Simulation summary

r2SCAN + Boltzmann transport with a constant relaxation time gives ScPt2In [Fm-3m] (r2SCAN structure) (remark: this method missed its lab check on Hall coefficients for a constant mean free path; the lattice has imaginary phonons at 295 K in one or more functionals) an ordinary Hall coefficient R0 in the weak-field limit at 295 K (negative for electron-like carriers) of 0.374 ×10⁻¹⁰ m³/C.

r2SCAN + SOC + Boltzmann transport with a constant relaxation time predicts that hexagonal SnTaS₂ [P6₃/mmc, hexagonal] (structure optimized with r2SCAN) (remark: the same calculation in r2SCAN missed its lab check on Hall coefficients for a constant mean free path; may not be converged; so anisotropic that a polycrystal's value can lie far from the mean) has an ordinary Hall coefficient for B ∥ a and ωcτ ≪ 1 at 295 K (RH < 0 for electrons) of 2.43 ×10⁻¹⁰ m³/C, an ordinary weak-field Hall coefficient at 295 K with the field along the c axis (negative for electron-like carriers) of -0.540 ×10⁻¹⁰ m³/C and a directionally averaged low-field Hall coefficient R0 at T = 295 K of 1.44 ×10⁻¹⁰ m³/C.

LAK + Boltzmann transport with a constant relaxation time gives monoclinic IrTe₂ [C2, monoclinic] (crystal structure from r2SCAN, cell edges b, a, c in order of increasing length) (remark: the same calculation in r2SCAN missed its lab check on Hall coefficients for a constant mean free path; without dispersion, so weakly bound layers or chains may lie too far apart; the mean Hall coefficient's sign depends on the scattering that is assumed; so anisotropic that a polycrystal's value can lie far from the mean) a directionally averaged low-field Hall coefficient R0 at T = 295 K of -5.90 ×10⁻¹⁰ m³/C.

r2SCAN + Boltzmann transport with a constant relaxation time predicts that orthorhombic La₂Ni₃ [Cmce, orthorhombic] (geometry optimized at the r²SCAN level, axis convention a < c < b) (remark: this method missed its lab check on Hall coefficients for a constant mean free path; the mean Hall coefficient's sign depends on the scattering that is assumed) has an ordinary Hall coefficient for B ∥ a and ωcτ ≪ 1 at 295 K (RH < 0 for electrons) of 1.31 ×10⁻¹⁰ m³/C, an ordinary Hall coefficient R0 at 295 K in a weak field parallel to b (negative for electron-like carriers) of 4.32 ×10⁻¹⁰ m³/C, an ordinary weak-field Hall coefficient at 295 K with the field along the c axis (negative for electron-like carriers) of -1.18 ×10⁻¹⁰ m³/C and a directionally averaged low-field Hall coefficient R0 at T = 295 K of 1.49 ×10⁻¹⁰ m³/C.

RPBE + Boltzmann transport with electron-phonon scattering predicts that β-V₂H [C2/m, monoclinic] (lattice parameters b < a < c) (remark: the same calculation in r2SCAN missed its lab check on Hall coefficients for a constant mean free path; the lattice has imaginary phonons at 295 K in one or more functionals) has a directionally averaged low-field Hall coefficient R0 at T = 295 K of 1.83 ×10⁻¹⁰ m³/C and a μ_Hall (295 K, e-ph scattering only, from direction-averaged quantities) of 6.1 cm²/Vs.

PBEsol + Boltzmann transport with electron-phonon scattering predicts that AuCu3-type YIn3 [Pm-3m] (remark: the same calculation in r2SCAN missed its lab check on Hall coefficients for a constant mean free path) has an ordinary Hall coefficient R0 in the weak-field limit at 295 K (negative for electron-like carriers) of -3.16 ×10⁻¹⁰ m³/C and a lattice-scattering-limited Hall mobility at 295 K of 25 cm²/Vs.

r2SCAN + SOC + Boltzmann transport with a constant mean free path gives hexagonal LaPdP [P6₃/mmc, hexagonal] (structure optimized with r2SCAN) (remark: the same calculation in r2SCAN missed its lab check; the mean Hall coefficient's sign depends on the scattering that is assumed; so anisotropic that a polycrystal's value can lie far from the mean) an ordinary Hall coefficient for B ∥ a and ωcτ ≪ 1 at 295 K (RH < 0 for electrons) of -14.5 ×10⁻¹⁰ m³/C, an ordinary weak-field Hall coefficient at 295 K with the field along the c axis (negative for electron-like carriers) of -1.94 ×10⁻¹⁰ m³/C and a directionally averaged low-field Hall coefficient R0 at T = 295 K of -10.3 ×10⁻¹⁰ m³/C.

r2SCAN + Boltzmann transport with a constant relaxation time predicts that tetragonal Hf₉Ni₁₁ [I4/m, tetragonal] (structure optimized with r2SCAN) (remark: this method missed its lab check on Hall coefficients for a constant mean free path) has an ordinary Hall coefficient for B ∥ a and ωcτ ≪ 1 at 295 K (RH < 0 for electrons) of 1.69 ×10⁻¹⁰ m³/C, an ordinary weak-field Hall coefficient at 295 K with the field along the c axis (negative for electron-like carriers) of 9.39 ×10⁻¹⁰ m³/C and a directionally averaged low-field Hall coefficient R0 at T = 295 K of 4.25 ×10⁻¹⁰ m³/C.